Relaxed structures from a DFT study of Mo(N(CH3)2)4 adsorbed on Si-terminated tetragonal MoSi2(112) precovered with 1.2 N(CH3)2 per nm²

They can include metastable forms and reference structures, such as a clean host or a free molecule. Learned potentials proposed many of the starting structures, and made any amorphous part.

A slab (C12H36Mo33N6Si80), relaxed in rev-vdW-DF2 with the first 64 atoms held:
167
Lattice="12.8556 0 0 -0.0108 12.8556 0 0 0 27.5" pbc="T T F"
Si 0.033 0.033 6
Si 6.461 0.033 6
Si 3.244 3.247 6
Si 9.672 3.247 6
Si 0.028 6.461 6
Si 6.456 6.461 6
Si 3.239 9.675 6
Si 9.667 9.675 6
Si 4.03 0.817 6.673
Si 10.458 0.817 6.673
Si 0.814 4.031 6.673
Si 7.242 4.031 6.673
Si 4.025 7.245 6.673
Si 10.453 7.245 6.673
Si 0.808 10.459 6.673
Si 7.236 10.459 6.673
Mo 1.63 1.631 7.321
Mo 8.058 1.631 7.321
Mo 4.841 4.845 7.321
Mo 11.269 4.845 7.321
Mo 1.624 8.059 7.321
Mo 8.052 8.059 7.321
Mo 4.836 11.273 7.321
Mo 11.263 11.273 7.321
Si 5.657 2.445 7.968
Si 12.085 2.445 7.968
Si 2.44 5.659 7.968
Si 8.868 5.659 7.968
Si 5.652 8.873 7.968
Si 12.079 8.873 7.968
Si 2.435 12.087 7.968
Si 8.863 12.087 7.968
Si 0.015 0.015 8.641
Si 6.443 0.015 8.641
Si 3.226 3.229 8.641
Si 9.654 3.229 8.641
Si 0.01 6.443 8.641
Si 6.438 6.443 8.641
Si 3.221 9.657 8.641
Si 9.649 9.657 8.641
Mo 4.042 0.829 9.289
Mo 10.47 0.829 9.289
Mo 0.826 4.043 9.289
Mo 7.253 4.043 9.289
Mo 4.037 7.257 9.289
Mo 10.465 7.257 9.289
Mo 0.82 10.471 9.289
Mo 7.248 10.471 9.289
Si 1.642 1.643 9.937
Si 8.069 1.643 9.937
Si 4.853 4.857 9.937
Si 11.281 4.857 9.937
Si 1.636 8.071 9.937
Si 8.064 8.071 9.937
Si 4.847 11.285 9.937
Si 11.275 11.285 9.937
Si 5.639 2.427 10.609
Si 12.066 2.427 10.609
Si 2.422 5.641 10.609
Si 8.85 5.641 10.609
Si 5.633 8.855 10.609
Si 12.061 8.855 10.609
Si 2.417 12.069 10.609
Si 8.845 12.069 10.609
Mo 6.444 0.028 11.247
Mo 6.44 6.453 11.25
Mo 9.663 9.659 11.247
Mo 0.015 0.035 11.282
Mo 3.232 3.225 11.261
Mo 9.674 3.228 11.292
Mo 0.012 6.445 11.26
Mo 3.222 9.664 11.258
Si 10.467 0.794 11.838
Si 7.238 4.025 11.847
Si 7.217 10.446 11.841
Si 4.028 0.82 11.852
Si 0.805 4.031 11.86
Si 4.03 7.237 11.871
Si 10.445 7.251 11.858
Si 0.802 10.454 11.85
Si 1.64 1.623 12.72
Si 8.038 1.642 12.702
Si 11.281 4.849 12.718
Si 4.832 4.878 12.738
Si 1.613 8.053 12.717
Si 8.077 8.054 12.742
Si 4.85 11.272 12.723
Si 11.257 11.296 12.756
Mo 2.409 5.633 13.139
Mo 8.805 12.04 13.118
Mo 5.619 2.405 13.186
Mo 8.834 5.627 13.156
Mo 5.618 8.844 13.157
Mo 12.047 8.837 13.164
Mo 2.399 12.043 13.165
Mo 12.051 2.4 13.28
Si 3.264 3.248 13.836
Si 0.033 6.42 13.838
Si 6.412 6.521 13.845
Si 3.22 9.672 13.821
Si 9.705 9.656 13.831
Si 6.473 12.849 13.843
Si 0.016 0.04 13.887
Si 9.68 3.328 13.927
Si 4.11 0.626 14.333
Si 10.055 0.961 14.348
Si 7.037 4.162 14.293
Si 7.31 10.279 14.309
Si 0.673 10.483 14.322
Si 0.934 3.835 14.435
Si 10.498 7.077 14.473
Si 3.716 7.357 14.508
H 1.643 0.645 16.029
Mo 11.875 2.247 16.092
N 10.17 0.777 16.187
H 4.335 5.303 16.239
N 10.386 7.338 16.213
H 9.654 11.566 16.208
H 11.408 11.896 16.171
N 0.795 3.814 16.276
H 8.339 6.834 16.268
N 3.928 7.369 16.255
H 8.505 2.093 16.425
H 9.321 4.007 16.373
H 2.429 2.459 16.485
H 12.319 5.47 16.505
H 1.21 5.898 16.493
H 12.369 8.02 16.468
H 3.748 9.453 16.547
C 10.449 12.232 16.587
H 8.149 0.373 16.706
H 8.691 8.524 16.731
C 0.464 5.153 16.828
C 9.059 7.476 16.797
C 8.904 1.166 16.85
C 4.53 6.192 16.858
H 5.634 6.3 16.946
C 11.377 8.127 16.928
H 11.125 9.21 16.919
H 0.983 12.084 16.874
C 1.21 0.313 16.981
C 2.01 3.344 16.973
H 2.779 4.132 16.967
C 4.257 8.581 16.986
H 5.348 8.789 16.983
N 0.005 1.045 17.316
C 9.801 4.161 17.347
H 10.049 5.234 17.415
N 11.012 3.366 17.481
H 10.468 12.16 17.683
H 1.975 0.416 17.777
H 9.079 1.304 17.93
H 0.492 5.117 17.926
H 4.127 6.019 17.875
H 9.07 7.192 17.866
H 1.768 3.097 18.02
H 11.435 7.8 17.984
H 3.926 8.486 18.037
H 9.078 3.92 18.153
C 12.414 0.63 18.643
H 12.39 12.383 18.726
C 11.557 3.606 18.814
H 11.413 1.013 18.872
H 12.564 3.193 18.926
H 11.59 4.687 19.044
H 0.262 0.998 19.416
H 10.901 3.144 19.579

A slab (C12H36Mo33N6Si80), relaxed in rev-vdW-DF2 with the first 64 atoms held:
167
Lattice="12.8556 0 0 -0.0108 12.8556 0 0 0 27.5" pbc="T T F"
Si 0.033 0.033 6
Si 6.461 0.033 6
Si 3.244 3.247 6
Si 9.672 3.247 6
Si 0.028 6.461 6
Si 6.456 6.461 6
Si 3.239 9.675 6
Si 9.667 9.675 6
Si 4.03 0.817 6.673
Si 10.458 0.817 6.673
Si 0.814 4.031 6.673
Si 7.242 4.031 6.673
Si 4.025 7.245 6.673
Si 10.453 7.245 6.673
Si 0.808 10.459 6.673
Si 7.236 10.459 6.673
Mo 1.63 1.631 7.321
Mo 8.058 1.631 7.321
Mo 4.841 4.845 7.321
Mo 11.269 4.845 7.321
Mo 1.624 8.059 7.321
Mo 8.052 8.059 7.321
Mo 4.836 11.273 7.321
Mo 11.263 11.273 7.321
Si 5.657 2.445 7.968
Si 12.085 2.445 7.968
Si 2.44 5.659 7.968
Si 8.868 5.659 7.968
Si 5.652 8.873 7.968
Si 12.079 8.873 7.968
Si 2.435 12.087 7.968
Si 8.863 12.087 7.968
Si 0.015 0.015 8.641
Si 6.443 0.015 8.641
Si 3.226 3.229 8.641
Si 9.654 3.229 8.641
Si 0.01 6.443 8.641
Si 6.438 6.443 8.641
Si 3.221 9.657 8.641
Si 9.649 9.657 8.641
Mo 4.042 0.829 9.289
Mo 10.47 0.829 9.289
Mo 0.826 4.043 9.289
Mo 7.253 4.043 9.289
Mo 4.037 7.257 9.289
Mo 10.465 7.257 9.289
Mo 0.82 10.471 9.289
Mo 7.248 10.471 9.289
Si 1.642 1.643 9.937
Si 8.069 1.643 9.937
Si 4.853 4.857 9.937
Si 11.281 4.857 9.937
Si 1.636 8.071 9.937
Si 8.064 8.071 9.937
Si 4.847 11.285 9.937
Si 11.275 11.285 9.937
Si 5.639 2.427 10.609
Si 12.066 2.427 10.609
Si 2.422 5.641 10.609
Si 8.85 5.641 10.609
Si 5.633 8.855 10.609
Si 12.061 8.855 10.609
Si 2.417 12.069 10.609
Si 8.845 12.069 10.609
Mo 9.655 9.663 11.248
Mo 0.014 0.008 11.3
Mo 6.452 0.017 11.255
Mo 3.231 3.232 11.253
Mo 9.655 3.238 11.251
Mo 6.446 6.448 11.253
Mo 0.012 6.454 11.252
Mo 3.225 9.662 11.257
Si 4.024 0.817 11.848
Si 10.438 0.825 11.839
Si 0.818 4.028 11.846
Si 10.447 7.243 11.843
Si 7.232 4.02 11.852
Si 4.022 7.234 11.853
Si 0.807 10.459 11.877
Si 7.232 10.452 11.853
Si 1.646 1.653 12.722
Si 11.272 4.854 12.718
Si 8.055 8.058 12.724
Si 11.251 11.248 12.668
Si 4.848 11.279 12.723
Si 8.072 1.643 12.799
Si 4.859 4.853 12.798
Si 1.636 8.051 12.753
Mo 12.041 2.425 13.138
Mo 5.63 2.41 13.16
Mo 2.409 5.63 13.154
Mo 8.826 5.615 13.169
Mo 5.617 8.83 13.169
Mo 12.035 8.845 13.169
Mo 2.408 12.046 13.177
Mo 8.844 12.048 13.155
Si 9.676 3.231 13.836
Si 6.465 6.444 13.834
Si 0.032 6.467 13.849
Si 3.268 9.654 13.813
Si 9.662 9.671 13.833
Si 6.488 0.023 13.854
Si 0.072 0.101 13.896
Si 3.248 3.245 13.856
Si 4.055 0.728 14.311
Si 0.731 4.025 14.306
Si 10.393 7.178 14.301
Si 7.21 10.39 14.328
Si 10.534 0.692 14.394
Si 7.212 3.93 14.496
Si 4.038 7.094 14.493
Si 0.896 10.229 14.464
H 1.248 1.43 15.91
Mo 12.347 11.705 16.101
N 10.645 0.654 16.21
N 7.239 3.933 16.238
N 4.084 7.09 16.24
H 12.072 2.222 16.323
H 12.666 8.347 16.343
H 10.787 9.08 16.347
N 1.068 10.056 16.298
H 8.566 1.114 16.365
H 5.689 2.521 16.397
H 8.792 5.347 16.381
H 2.623 5.585 16.41
H 5.558 8.588 16.393
H 2.716 11.395 16.468
H 8.949 12.232 16.501
H 3.124 9.658 16.585
H 1.515 8.04 16.746
C 9.294 0.386 16.77
C 11.169 1.881 16.838
H 10.421 2.695 16.775
C 1.458 1.079 16.927
C 0.682 8.752 16.868
C 2.381 10.428 16.861
H 2.539 0.832 16.984
C 6.347 3.12 17.043
C 8.123 4.765 17.031
C 3.399 6.072 17.018
C 5.102 7.793 17.001
H 9.355 9.711 17.193
H 5.91 7.108 17.329
C 10.456 9.576 17.265
N 0.635 12.779 17.277
H 4.1 5.29 17.372
N 11.12 10.856 17.44
H 1.273 1.911 17.638
H 6.917 2.431 17.698
H 5.714 3.751 17.697
H 8.742 4.149 17.712
H 7.547 5.475 17.658
H 9.31 0.496 17.862
H 11.397 1.693 17.901
H 2.921 6.52 17.911
H 4.661 8.25 17.908
H 0.447 8.859 17.941
H 2.328 10.469 17.96
H 10.648 8.898 18.122
C 10.706 11.422 18.714
C 0.845 12.463 18.687
H 9.607 11.395 18.84
H 11.049 12.456 18.831
H 0.425 11.485 18.947
H 1.924 12.458 18.929
H 0.387 0.378 19.33
H 11.133 10.825 19.547

A slab (C12H36Mo33N6Si80), relaxed in rev-vdW-DF2 with the first 64 atoms held:
167
Lattice="12.8556 0 0 -0.0108 12.8556 0 0 0 27.5" pbc="T T F"
Si 0.033 0.033 6
Si 6.461 0.033 6
Si 3.244 3.247 6
Si 9.672 3.247 6
Si 0.028 6.461 6
Si 6.456 6.461 6
Si 3.239 9.675 6
Si 9.667 9.675 6
Si 4.03 0.817 6.673
Si 10.458 0.817 6.673
Si 0.814 4.031 6.673
Si 7.242 4.031 6.673
Si 4.025 7.245 6.673
Si 10.453 7.245 6.673
Si 0.808 10.459 6.673
Si 7.236 10.459 6.673
Mo 1.63 1.631 7.321
Mo 8.058 1.631 7.321
Mo 4.841 4.845 7.321
Mo 11.269 4.845 7.321
Mo 1.624 8.059 7.321
Mo 8.052 8.059 7.321
Mo 4.836 11.273 7.321
Mo 11.263 11.273 7.321
Si 5.657 2.445 7.968
Si 12.085 2.445 7.968
Si 2.44 5.659 7.968
Si 8.868 5.659 7.968
Si 5.652 8.873 7.968
Si 12.079 8.873 7.968
Si 2.435 12.087 7.968
Si 8.863 12.087 7.968
Si 0.015 0.015 8.641
Si 6.443 0.015 8.641
Si 3.226 3.229 8.641
Si 9.654 3.229 8.641
Si 0.01 6.443 8.641
Si 6.438 6.443 8.641
Si 3.221 9.657 8.641
Si 9.649 9.657 8.641
Mo 4.042 0.829 9.289
Mo 10.47 0.829 9.289
Mo 0.826 4.043 9.289
Mo 7.253 4.043 9.289
Mo 4.037 7.257 9.289
Mo 10.465 7.257 9.289
Mo 0.82 10.471 9.289
Mo 7.248 10.471 9.289
Si 1.642 1.643 9.937
Si 8.069 1.643 9.937
Si 4.853 4.857 9.937
Si 11.281 4.857 9.937
Si 1.636 8.071 9.937
Si 8.064 8.071 9.937
Si 4.847 11.285 9.937
Si 11.275 11.285 9.937
Si 5.639 2.427 10.609
Si 12.066 2.427 10.609
Si 2.422 5.641 10.609
Si 8.85 5.641 10.609
Si 5.633 8.855 10.609
Si 12.061 8.855 10.609
Si 2.417 12.069 10.609
Si 8.845 12.069 10.609
Mo 9.655 9.663 11.248
Mo 0.014 0.008 11.3
Mo 6.452 0.017 11.254
Mo 3.231 3.232 11.253
Mo 9.655 3.239 11.251
Mo 6.446 6.448 11.252
Mo 0.012 6.454 11.252
Mo 3.226 9.661 11.257
Si 4.024 0.817 11.848
Si 10.438 0.826 11.838
Si 0.818 4.028 11.847
Si 10.448 7.242 11.843
Si 7.232 4.02 11.852
Si 4.022 7.234 11.852
Si 0.807 10.459 11.877
Si 7.232 10.451 11.852
Si 1.645 1.653 12.721
Si 11.272 4.854 12.719
Si 8.054 8.059 12.724
Si 11.252 11.248 12.668
Si 4.847 11.28 12.722
Si 8.072 1.643 12.801
Si 4.859 4.853 12.799
Si 1.637 8.05 12.753
Mo 12.04 2.424 13.14
Mo 5.63 2.41 13.16
Mo 2.409 5.63 13.154
Mo 8.826 5.615 13.169
Mo 5.617 8.83 13.169
Mo 12.036 8.845 13.169
Mo 2.408 12.047 13.176
Mo 8.844 12.048 13.153
Si 9.676 3.231 13.836
Si 6.466 6.443 13.834
Si 0.031 6.47 13.85
Si 3.27 9.653 13.812
Si 9.66 9.673 13.835
Si 6.485 0.025 13.854
Si 0.074 0.1 13.896
Si 3.246 3.247 13.856
Si 4.045 0.74 14.31
Si 0.722 4.032 14.308
Si 10.382 7.189 14.3
Si 7.201 10.398 14.327
Si 10.537 0.683 14.393
Si 7.214 3.928 14.496
Si 4.041 7.091 14.493
Si 0.901 10.228 14.465
H 1.229 1.438 15.917
Mo 12.348 11.698 16.101
N 10.639 0.639 16.209
N 7.239 3.933 16.238
N 4.088 7.088 16.24
H 12.052 2.22 16.332
H 12.711 8.331 16.347
H 10.83 9.055 16.346
N 1.083 10.062 16.299
H 8.555 1.077 16.359
H 5.716 2.493 16.399
H 8.768 5.375 16.38
H 2.646 5.564 16.409
H 5.543 8.603 16.394
H 2.716 11.421 16.457
H 8.957 12.199 16.493
H 3.145 9.691 16.576
C 9.289 0.356 16.765
C 11.152 1.867 16.846
H 10.396 2.673 16.786
H 1.565 8.056 16.752
C 1.442 1.085 16.933
C 0.719 8.754 16.872
C 2.394 10.451 16.854
H 2.525 0.845 16.988
C 6.364 3.104 17.044
C 8.115 4.776 17.03
C 3.417 6.059 17.017
C 5.099 7.8 17
H 9.384 9.661 17.187
H 5.918 7.124 17.323
C 10.487 9.546 17.263
N 0.628 12.78 17.281
H 4.129 5.285 17.366
N 11.127 10.838 17.438
H 1.253 1.914 17.645
H 6.948 2.426 17.698
H 5.72 3.722 17.7
H 8.752 4.165 17.701
H 7.531 5.468 17.669
H 9.301 0.464 17.857
H 11.38 1.675 17.908
H 2.936 6.498 17.912
H 4.656 8.247 17.911
H 0.482 8.858 17.945
H 2.346 10.494 17.953
H 10.689 8.873 18.122
C 10.702 11.397 18.712
C 0.835 12.463 18.691
H 9.603 11.358 18.833
H 11.034 12.434 18.832
H 0.423 11.482 18.948
H 1.913 12.468 18.937
H 0.369 0.374 19.333
H 11.132 10.804 19.545

A slab (C12H36Mo33N6Si80), relaxed in rev-vdW-DF2 with the first 64 atoms held:
167
Lattice="12.8556 0 0 -0.0108 12.8556 0 0 0 27.5" pbc="T T F"
Si 0.033 0.033 6
Si 6.461 0.033 6
Si 3.244 3.247 6
Si 9.672 3.247 6
Si 0.028 6.461 6
Si 6.456 6.461 6
Si 3.239 9.675 6
Si 9.667 9.675 6
Si 4.03 0.817 6.673
Si 10.458 0.817 6.673
Si 0.814 4.031 6.673
Si 7.242 4.031 6.673
Si 4.025 7.245 6.673
Si 10.453 7.245 6.673
Si 0.808 10.459 6.673
Si 7.236 10.459 6.673
Mo 1.63 1.631 7.321
Mo 8.058 1.631 7.321
Mo 4.841 4.845 7.321
Mo 11.269 4.845 7.321
Mo 1.624 8.059 7.321
Mo 8.052 8.059 7.321
Mo 4.836 11.273 7.321
Mo 11.263 11.273 7.321
Si 5.657 2.445 7.968
Si 12.085 2.445 7.968
Si 2.44 5.659 7.968
Si 8.868 5.659 7.968
Si 5.652 8.873 7.968
Si 12.079 8.873 7.968
Si 2.435 12.087 7.968
Si 8.863 12.087 7.968
Si 0.015 0.015 8.641
Si 6.443 0.015 8.641
Si 3.226 3.229 8.641
Si 9.654 3.229 8.641
Si 0.01 6.443 8.641
Si 6.438 6.443 8.641
Si 3.221 9.657 8.641
Si 9.649 9.657 8.641
Mo 4.042 0.829 9.289
Mo 10.47 0.829 9.289
Mo 0.826 4.043 9.289
Mo 7.253 4.043 9.289
Mo 4.037 7.257 9.289
Mo 10.465 7.257 9.289
Mo 0.82 10.471 9.289
Mo 7.248 10.471 9.289
Si 1.642 1.643 9.937
Si 8.069 1.643 9.937
Si 4.853 4.857 9.937
Si 11.281 4.857 9.937
Si 1.636 8.071 9.937
Si 8.064 8.071 9.937
Si 4.847 11.285 9.937
Si 11.275 11.285 9.937
Si 5.639 2.427 10.609
Si 12.066 2.427 10.609
Si 2.422 5.641 10.609
Si 8.85 5.641 10.609
Si 5.633 8.855 10.609
Si 12.061 8.855 10.609
Si 2.417 12.069 10.609
Si 8.845 12.069 10.609
Mo 6.452 0.015 11.244
Mo 3.227 3.233 11.245
Mo 0.019 0.023 11.259
Mo 9.658 3.236 11.258
Mo 0.005 6.443 11.305
Mo 6.447 6.447 11.255
Mo 3.223 9.667 11.253
Mo 9.656 9.664 11.261
Si 4.015 0.806 11.846
Si 0.822 4.014 11.845
Si 4.025 7.243 11.84
Si 10.451 0.812 11.854
Si 7.248 4.022 11.853
Si 10.451 7.243 11.883
Si 0.814 10.452 11.853
Si 7.226 10.46 11.852
Si 4.849 4.843 12.726
Si 11.239 4.83 12.652
Si 1.646 8.083 12.725
Si 8.054 8.072 12.746
Si 11.258 11.293 12.726
Si 1.629 1.646 12.764
Si 8.038 1.652 12.751
Si 4.844 11.276 12.76
Mo 5.616 2.408 13.124
Mo 2.428 5.611 13.142
Mo 12.042 2.433 13.159
Mo 8.843 5.629 13.163
Mo 5.624 8.838 13.157
Mo 12.04 8.847 13.177
Mo 2.397 12.055 13.178
Mo 8.816 12.054 13.177
Si 6.445 0.033 13.825
Si 3.223 3.25 13.838
Si 6.461 6.49 13.831
Si 9.65 9.695 13.82
Si 12.853 0.095 13.861
Si 9.623 3.302 13.857
Si 0.103 6.511 13.899
Si 3.215 9.692 13.855
Si 3.991 0.812 14.32
Si 10.263 0.918 14.314
Si 3.944 7.245 14.29
Si 0.594 10.574 14.323
Si 0.663 4.136 14.406
Si 6.944 4.149 14.444
Si 10.264 7.299 14.477
Si 7.134 10.421 14.495
H 1.515 7.677 15.854
Mo 11.79 5.944 16.143
H 7.39 1.973 16.165
N 6.775 3.992 16.187
N 0.694 4.232 16.225
N 7.088 10.502 16.24
H 2.297 5.621 16.308
N 10.119 7.505 16.311
H 1.116 2.146 16.395
H 9.259 4.33 16.428
H 8.465 6.186 16.384
H 5.558 9.068 16.395
H 8.593 11.968 16.404
H 12.242 2.571 16.523
H 6.081 5.954 16.541
H 11.426 9.178 16.468
H 9.681 9.555 16.582
H 8.083 7.892 16.737
C 6.788 2.662 16.777
C 0.401 2.89 16.793
H 2.734 3.956 16.758
C 1.942 4.727 16.832
H 5.767 2.231 16.862
C 8.828 7.09 16.885
C 1.181 7.921 16.869
C 10.465 8.828 16.864
H 0.943 9.006 16.894
C 6.095 4.964 17.022
C 6.041 9.846 17.004
C 7.782 11.526 17.001
H 5.043 4.67 17.216
N 0.027 7.131 17.259
H 5.261 10.566 17.325
H 7.094 12.343 17.302
H 9.911 2.958 17.36
C 9.747 4.059 17.37
N 10.999 4.763 17.548
H 2.022 7.752 17.574
H 7.226 2.701 17.792
H 0.507 2.911 17.885
H 1.778 4.961 17.898
H 6.46 9.376 17.915
H 8.216 11.097 17.924
H 6.602 5.061 18.002
H 8.935 6.89 17.965
H 10.507 8.784 17.963
H 9.041 4.274 18.2
C 12.585 7.387 18.665
C 11.576 4.395 18.83
H 12.609 4.746 18.93
H 12.577 8.475 18.867
H 11.554 3.301 18.993
H 11.614 6.971 18.955
H 0.514 6.948 19.312
H 10.982 4.846 19.653

A slab (C12H36Mo33N6Si80), relaxed in rev-vdW-DF2 with the first 64 atoms held:
167
Lattice="12.8556 0 0 -0.0108 12.8556 0 0 0 27.5" pbc="T T F"
Si 0.033 0.033 6
Si 6.461 0.033 6
Si 3.244 3.247 6
Si 9.672 3.247 6
Si 0.028 6.461 6
Si 6.456 6.461 6
Si 3.239 9.675 6
Si 9.667 9.675 6
Si 4.03 0.817 6.673
Si 10.458 0.817 6.673
Si 0.814 4.031 6.673
Si 7.242 4.031 6.673
Si 4.025 7.245 6.673
Si 10.453 7.245 6.673
Si 0.808 10.459 6.673
Si 7.236 10.459 6.673
Mo 1.63 1.631 7.321
Mo 8.058 1.631 7.321
Mo 4.841 4.845 7.321
Mo 11.269 4.845 7.321
Mo 1.624 8.059 7.321
Mo 8.052 8.059 7.321
Mo 4.836 11.273 7.321
Mo 11.263 11.273 7.321
Si 5.657 2.445 7.968
Si 12.085 2.445 7.968
Si 2.44 5.659 7.968
Si 8.868 5.659 7.968
Si 5.652 8.873 7.968
Si 12.079 8.873 7.968
Si 2.435 12.087 7.968
Si 8.863 12.087 7.968
Si 0.015 0.015 8.641
Si 6.443 0.015 8.641
Si 3.226 3.229 8.641
Si 9.654 3.229 8.641
Si 0.01 6.443 8.641
Si 6.438 6.443 8.641
Si 3.221 9.657 8.641
Si 9.649 9.657 8.641
Mo 4.042 0.829 9.289
Mo 10.47 0.829 9.289
Mo 0.826 4.043 9.289
Mo 7.253 4.043 9.289
Mo 4.037 7.257 9.289
Mo 10.465 7.257 9.289
Mo 0.82 10.471 9.289
Mo 7.248 10.471 9.289
Si 1.642 1.643 9.937
Si 8.069 1.643 9.937
Si 4.853 4.857 9.937
Si 11.281 4.857 9.937
Si 1.636 8.071 9.937
Si 8.064 8.071 9.937
Si 4.847 11.285 9.937
Si 11.275 11.285 9.937
Si 5.639 2.427 10.609
Si 12.066 2.427 10.609
Si 2.422 5.641 10.609
Si 8.85 5.641 10.609
Si 5.633 8.855 10.609
Si 12.061 8.855 10.609
Si 2.417 12.069 10.609
Si 8.845 12.069 10.609
Mo 6.446 0.023 11.245
Mo 3.232 9.661 11.236
Mo 0.022 0.019 11.252
Mo 3.231 3.246 11.286
Mo 9.652 3.24 11.263
Mo 0.03 6.447 11.295
Mo 6.439 6.447 11.269
Mo 9.658 9.654 11.251
Si 10.448 0.806 11.85
Si 0.793 4.041 11.839
Si 7.23 4.034 11.845
Si 10.454 7.235 11.847
Si 0.805 10.454 11.838
Si 4.029 0.815 11.859
Si 4.024 7.241 11.851
Si 7.235 10.452 11.851
Si 1.638 1.616 12.704
Si 8.075 1.618 12.725
Si 4.846 4.842 12.732
Si 1.629 8.067 12.726
Si 8.054 8.058 12.736
Si 4.847 11.281 12.734
Si 11.261 11.282 12.737
Si 11.295 4.854 12.79
Mo 12.051 2.402 13.108
Mo 5.618 2.39 13.18
Mo 8.825 5.614 13.178
Mo 5.62 8.847 13.153
Mo 12.044 8.84 13.175
Mo 8.828 12.046 13.15
Mo 2.396 12.056 13.169
Mo 2.415 5.628 13.285
Si 6.488 0.004 13.815
Si 0.019 0.052 13.831
Si 3.227 9.662 13.779
Si 9.657 9.668 13.849
Si 3.288 3.204 13.876
Si 9.718 3.195 13.851
Si 6.416 6.434 13.858
Si 0.048 6.458 13.945
Si 7.293 3.866 14.303
Si 10.384 7.2 14.31
Si 7.223 10.383 14.334
Si 0.739 10.46 14.301
Si 0.906 3.714 14.356
Si 3.966 7.261 14.438
Si 4.131 0.543 14.511
Si 10.493 0.709 14.463
H 4.929 4.545 15.905
H 11.764 4.855 16.111
Mo 2.171 5.635 16.068
N 10.457 0.705 16.235
N 0.794 3.859 16.2
N 4.209 0.448 16.263
H 8.563 1.63 16.283
N 3.75 7.414 16.265
H 2.18 8.862 16.322
H 3.843 9.542 16.343
H 6.139 1.276 16.448
H 0.683 1.742 16.368
H 12.145 6.896 16.376
H 2.309 12.388 16.409
H 12.271 12.542 16.534
H 2.33 2.41 16.555
H 11.68 3.136 16.584
H 5.577 6.365 16.623
H 4.521 3.013 16.697
C 12.264 4.069 16.689
C 3.2 8.715 16.702
C 1.271 2.579 16.787
C 9.158 0.907 16.862
C 4.612 4.102 16.86
H 8.562 12.821 16.937
C 5.432 0.659 17.021
C 5.002 7.204 17.025
H 5.636 8.107 16.954
H 10.833 11.613 17.039
C 3.19 12.596 17.034
C 11.273 12.633 16.99
H 12.715 8.36 17.2
N 3.345 4.655 17.303
C 12.654 7.254 17.277
H 5.916 12.552 17.265
N 1.119 6.663 17.41
H 3.577 11.631 17.418
H 5.409 4.264 17.614
H 12.302 4.362 17.751
H 3.187 8.762 17.799
H 2.883 0.34 17.91
H 9.293 1.31 17.883
H 1.12 2.589 17.877
H 11.409 0.142 18.026
H 5.218 1.177 17.976
H 4.773 7.01 18.086
H 12.028 7.015 18.159
C 3.048 4.207 18.656
C 1.638 7.027 18.728
H 3.213 3.119 18.764
H 2.697 6.771 18.834
H 2.013 4.434 18.937
H 1.513 8.108 18.925
H 3.725 4.705 19.379
H 1.067 6.497 19.515
